DFT results

ε-Ti2N, structure optimized with r2SCAN by r²SCAN + Boltzmann transport with a constant mean free path (remark: this method missed its lab check; so anisotropic that a polycrystal's value can lie far from the mean) → ordinary low-field Hall coefficient R_H for B ∥ a at 295 K (negative for electrons) -2.56 ×10⁻¹⁰ m³/C, ordinary weak-field Hall coefficient at 295 K with the field along the c axis (negative for electron-like carriers) 12.1 ×10⁻¹⁰ m³/C, directionally averaged low-field Hall coefficient R_0 at T = 295 K 2.31 ×10⁻¹⁰ m³/C
gaseous AsEt2, name: diethylarsenic by binary-encounter-Bethe (BEB) theory on Hartree-Fock orbitals with an ωB97M-V threshold (remark: not checked against measurements) → electron-impact total ionization cross section (TICS) at 8 eV 0.0552 Å², electron-impact total ionization cross section (TICS) at 10 eV 0.505 Å², electron-impact total ionization cross section (TICS) at 12 eV 1.31 Å², electron-impact total ionization cross section (TICS) at 15 eV 2.84 Å², electron-impact total ionization cross section (TICS) at 20 eV 6.24 Å², electron-impact total ionization cross section (TICS) at 30 eV 11.1 Å²
hydroxylated (-111) surface of monoclinic ZrO2, with 4.5 bridging OH groups per nm², MoOF4 adsorbed, slab cell with a surface area of 1.33 nm² by transition-state theory on rev-vdW-DF2//r²SCAN+rVV10 (remark: not checked against measurements; includes a rearrangement of the surface) → Arrhenius activation energy for molecular desorption (250 °C) 2.44 eV, base-10 logarithm of the rate constant for desorption of the intact molecule in s⁻¹ at 150 °C -10.7, base-10 logarithm of the rate constant for desorption of the intact molecule in s⁻¹ at 250 °C -5.2, base-10 logarithm of the rate constant for desorption of the intact molecule in s⁻¹ at 350 °C -1.4, base-10 logarithm of the rate constant for desorption of the intact molecule in s⁻¹ at 450 °C 1.3
bare Pt(111), MoO2Cl2 adsorbed on a full inhibitor layer of trimethoxy(propyl)silane (bound by Si(nPr)(OMe)3 → SiC6H15O3* + ½ H2; 1.8 per nm²), 1.67 nm² cell by optB88-vdW//r²SCAN+rVV10 (remark: not checked against measurements) → adsorption energy for molecular (undissociated) adsorption, negative if favorable -0.62 eV
monoclinic HfZrO4 [P21], interstitial Mg (Mg_{i}), ordered phase of the alloy by DFT-HSE06 (remark: a lower state may be missing; a charge may not be stable; the host's gap may be too narrow; this method missed its lab check) → double donor level (+1/+2) above E_v 4.80 eV, double donor level (+1/+2) below E_c 0.94 eV, donor level (0/+1) above E_v 4.98 eV, donor level (0/+1) below E_c 0.76 eV
fluorinated rutile SnO2(110) (9.3 F/nm²), reaction Sn(CH3)3* + F* + CH4(g) → Sn(CH3)4* + HF(g) at a top Sn atom (originally bonded to 5 O and 1 F), A = 1.29 nm² per surface cell by HSE06-D3(BJ)//r²SCAN+rVV10 (remark: not checked against measurements; a state may be metastable; sensitive to the slab's thickness; the last uptake includes an O atom's return to its site) → ΔE of ligand uptake 2.59 eV
α-Al2O3 [R-3c], C on Al's site next to a vacancy of Al, charge +2, spin 2, about C1 symmetry, nucleus: O with 3 Al at 1.87 to 1.94 Å, 5.07 Å from the atom with the most spin, mean of 2 alike by r²SCAN on HSE06 geometries (remark: the ground state is unsure) → ¹⁷O quadrupolar coupling constant C_Q -11.2 MHz, Voronoi atomic spin population ρ 0.686 electrons
Al<sub>2</sub>La [Fd-3m], Cl substituting for Al in an off-center position by DFT-r2SCAN → relaxation volume V_rel calculated with a supercell of 192 lattice sites 10.7 Å³, shortest defect–Al distance 2.64 angstrom, Cl defect-atom offset from the site center, Δr 0.68 angstrom, Bader charge of the Cl defect atom -0.95 e
single W adatom on one-layer WSe2 by rev-vdW-DF2 (remark: the same calculation in r2SCAN+rVV10 missed its lab check on barriers; the adatom is metastable, as it's lower once it enters or rearranges the surface) → lowest-barrier direction's hop activation energy 0.310 eV
α-quartz SiO2, O monovacancy paired with interstitial H (V_{O}–H_{i}), charge 0, spin 1/2, about C1 symmetry, nucleus: O with 2 Si at 1.61 to 1.62 Å, 3.36 Å from the atom with the most spin by DD-PBE0 on HSE06 geometries (remark: this charge is never the stable one) → ¹⁷O Fermi contact term -11.7 MHz, ¹⁷O axial hyperfine parameter b with A∥ = a + 2b -2.00 MHz, ¹⁷O quadrupolar coupling constant C_Q -5.49 MHz, Voronoi atomic spin population ρ 0.027 electrons
amorphous HfO2 with 6.7 OH per nm², reaction O-H* + HfCp(NMe2)3 → O-Hf(C5H5)(NMe2)2* + HNMe2 (HfCp(NMe2)3 = (cyclopentadienyl)tris(dimethylamido)hafnium) at a full inhibitor layer of trichloro(propyl)silane (bound by Si(nPr)Cl3 + H* → SiC3H7Cl2* + HCl; 2.5 per nm²), 1.19 nm² cell by optB88-vdW//r²SCAN+rVV10 (remark: not checked against measurements; one patch of a glass that a learned potential made) → overall reaction energy, separated reactants to separated products 1.10 eV
Al-terminated θ-CuAl2(110) / about 5 Å of melt-quenched TiN / Al-terminated θ-CuAl2(110) junction, mean of 3 small-cell samples, bottom→top, close-packed rows parallel by DFT-r2SCAN (remark: this method missed its lab check; a learned potential made the glass; the film has reacted with the leads) → minimum rigid work of separation over all cuts 2.44 J m-2, relaxed W_sep, weakest rigid-cut plane 2.30 J m-2
dissociative electron attachment to gas-phase WF2Cl3 yielding WF2Cl2⁻ + Cl by PBE0-D3(BJ)//ωB97X-D3(BJ) (remark: not checked against measurements) → thermodynamic threshold energy at 0 K 1.04 eV
low-density amorphous structure of InGaZnO4 at 5.24 grams per cubic centimetre, In atom (bonded to 4 O; to 5 O without the defect; 3.79 Å from the defect) at an O vacancy holding one H (charge +1; as H on metal; the missing O was bonded to 1 In, 1 Ga and 1 Zn; nearest metals Ga at 1.6 Å, Zn at 2.1 Å, In at 2.5 Å, Zn at 3.0 Å and In at 3.6 Å) by HSE06 on r²SCAN geometries (remark: such values missed their lab check, which had only other elements; a learned potential made the glass) → quadrupole coupling constant C_Q of ¹¹⁵In 230 MHz
beta-Ga2O3, Al on the Ga site paired with an O self-interstitial (Al_{Ga}–O_{i}), charge +1, spin 1/2, on the Ga site with 6 O at a mean 2.00 Å, about C1 symmetry, nucleus: O with 1 O at 1.31 Å and 2 Ga at 2.06 Å, part of the defect, 1.31 Å from the atom with the most spin by r²SCAN on HSE06 geometries (remark: in a test radical the isotropic part was over 25% off the all-electron value) → ¹⁷O Fermi contact term -59.3 MHz, ¹⁷O axial hyperfine parameter b with A∥ = a + 2b -72.2 MHz
tetragonal NbP [I41md], isolated [100] nanowire with a diameter of 0.78 nm, made, modeled as a periodic Nb5P5 cell of 10 atoms by RPBE on rescaled r²SCAN geometries → electronic density of states at the Fermi energy, N(E_F) 0.483 states/(eV atom)
amorphous In-Ga-Zn oxide (In:Ga:Zn = 4:1:1), O atom (bonded to 3 In; 3.45 Å from the defect) at an O vacancy holding one H (charge +1; as H on metal; the missing O was bonded to 3 In and 1 Ga; nearest metals In at 2.2 Å, In at 2.3 Å, Zn at 2.8 Å, In at 2.8 Å and Ga at 3.3 Å) by LAK on r²SCAN geometries (remark: such values missed their lab check; a learned potential made the glass) → ¹⁷O QCC (C_Q) 3.07 MHz
gas-phase SiH3⁺ formation via e⁻ + Bi(SiH3)3 → Bi(SiH3)2 + SiH3⁺ + 2e⁻ by ωB97M-V//ωB97X-D3(BJ) (remark: not checked against measurements) → thermodynamic threshold energy at 0 K 10.29 eV
TiN(100) (clean surface), surface Ti atom (bonded to 5 N, and to Br of the adsorbate; level with the adsorbate-free surface's top heavy atom) beside reacted HBr (split into Br (on Ti) and H (on Ti)), θ = 0.86 nm⁻² by r²SCAN ΔSCF on r²SCAN+rVV10 geometries (remark: its lab check passed, but had no case like this; other products may be lower) → Ti 2p3/2 binding energy shift relative to the substrate peak 0.47 eV, initial-state contribution to the Ti 2p3/2 core-level shift relative to the substrate peak 0.57 eV, screening component of the substrate-referenced titanium 2p3/2 binding-energy shift -0.10 eV
tetragonal perovskite PbTiO3, interstitial Na (Na_{i}), μ_i = μ_i(pure element) for every species by r²SCAN with HSE06 band edges (remark: a lower state may be missing; not checked against measurements) → defect formation energy with E_F halfway between the VBM and CBM 0.44 eV, favored charge state for the Fermi level at the gap center 1 e
bare Mo(110), C atom (bonded to 2 H and 2 C) of intact adsorbed butanal, coverage 0.89 per nm² by r²SCAN+rVV10 → r(C-H) 1.10 angstrom, minimum bond distance r_min(C–C) 1.52 angstrom, C-C bond length (max) 1.53 angstrom, height z (z = 0 at the top heavy atom of the adsorbate-free surface) 3.6 angstrom
gas-phase dissociative electron attachment e⁻ + ZnH(iPr) → ZnH + iPr⁻ by CCSD(T)//ωB97X-D3(BJ) (remark: not checked against measurements) → thermodynamic threshold energy at 0 K 3.08 eV
gold ad-atom on a single freestanding sheet of 2H-phase WS2 by rev-vdW-DF2 (remark: not checked against measurements) → neutral defect formation energy referenced to fcc Au 2.54 eV
gaseous AlMe(hfac), name: (hexafluoroacetylacetonato)(methyl)aluminium by ωB97M-V//ωB97X-D3(BJ) (remark: a ground state's spin is unsure) → energy change on structural relaxation of the anion after vertical electron attachment -0.47 eV
gaseous VH3, name: vanadium trihydride by ωB97M-V//ωB97X-D3(BJ) → V 3d character of the added electron's orbital in the geometry-optimised anion 85 %, V 4s character of the added electron's orbital in the geometry-optimised anion 13 %, excess-electron orbital RMS radius (optimised anion) 1.2 angstrom
cubic Ag [Fm-3m], isolated [100] nanowire with a diameter of 1.55 nm, made, 45 atoms/cell, 300 K, I ∥ wire axis by RPBE on rescaled r²SCAN geometries (remark: not checked against measurements) → ballistic Landauer conductance 18.5 G₀, specific ballistic conductance G_b/A 0.718 ×10¹⁵ S/m², ballistic conductance per unit area normalised by its bulk value 0.873, conductivity relative to bulk at the same constant relaxation time 0.695
amorphous indium gallium zinc oxide with an atomic ratio of In:Ga:Zn = 10:1:1, O atom (of a hydroxyl; neighbours In at 2.19 Å (which has 6 O), In at 2.19 Å (7 O), In at 2.40 Å (6 O); H at 0.971 Å; 0.97 Å from the defect) at interstitial H (charge -1; as a hydroxyl; nearest metals Ga at 2.4 Å, In at 2.4 Å, Zn at 2.6 Å, In at 2.8 Å and In at 3.1 Å) by HSE06 on r²SCAN geometries (remark: such values missed their lab check; a learned potential made the glass; metals trap two of the electrons, and in HSE06 such forms are almost never as stable as charge +1; includes a lasting rearrangement of the glass) → ¹⁷O QCC (C_Q) -6.29 MHz, quadrupole asymmetry parameter η 0.20
La/Ta co-substituted Pca2₁ Hf0.5Zr0.5O2 (La on 6.25% of cation sites, Ta on 6.25% of cation sites), mechanically free, single Hf14Zr14La2Ta2O64 SQS, monodomain, long axis as 1, polarization as 3, sign of P taken from the fluorite reference by DFT-PBEsol (remark: not checked against measurements) → elastic tensor component C11 346 GPa, elastic tensor component C22 374 GPa, elastic tensor component C33 356 GPa, elastic tensor component C23 129 GPa, elastic tensor component C13 111 GPa, elastic tensor component C12 142 GPa
4H-SiC [P63mc], N on the C site paired with P on the C site (N_{C}–P_{C}), 4H polytype, charge 0, on the C site with 4 Si at 1.89 Å and the C site with 4 Si at 1.88 to 1.90 Å, atom: P with 4 Si at 2.15 to 2.29 Å, part of the defect by PBEsol ΔSCF on r²SCAN geometries (remark: such values missed their lab check, which had only other elements) → P 2p core-level binding energy shift relative to substitutional P on the Si site in charge state +1 -3.49 eV
gaseous Ti(SMe)4, name: tetrakis(methanethiolato)titanium by PBE0-D3(BJ)//ωB97X-D3(BJ) (remark: not checked against measurements) → IE_v 8.39 eV, IP_ad (cation rearranges during geometry optimization) 7.84 eV, vertical electron affinity 1.44 eV, EA_ad 2.03 eV, negative-ion vertical detachment energy 2.36 eV
Si0.75Ge0.25(110)/SiO2 heterostructure with the Si0.75Ge0.25 epitaxially strained to Si, Si atom (bonded to 3 Si at 2.34 to 2.38 Å; 2.3 Å from the defect's centre; 2.5 Å into the Si0.75Ge0.25 from the interface) at a Si vacancy (charge -1; spin moment 1 μB; 4.5 Å into the Si0.75Ge0.25 from the interface) in a stack by PBEsol ΔSCF on HSE06 geometries (remark: atoms' shifts narrowly missed their lab check; one small model of the interface; the mean of any spin-split line; the frozen core made Si's shifts 12% too large in test molecules) → Si 2p core-level shift relative to the mean binding energy inside defect-free Si0.75Ge0.25 -1.05 eV
interstitial Ni impurity in hydrogenated silicon nitride dielectric (amorphous SiN:H, [H] = 20 at.%), charge q = +1, average of all cells by DFT-r2SCAN (remark: the glass is a bond-switching model) → Bader charge of Ni in the initial state of the migration 0.63 e, initial-state total magnetic moment for migration 1 μB, first-neighbor distance of Ni at the starting point of the migration path 1.78 angstrom, E_strain(IS) of the amorphous host, migration 0.79 eV